Nd1 S3 in Cmcm by rev-vdW-DF2 → longest Nd–neighbour distance in the first coordination sphere 2.958 Å